{"compound": "Cd₃SbI₃", "space_group": "Cmc2₁, No. 36", "method": "r2SCAN+rVV10", "magnetic moment [μB/atom]": 0.00}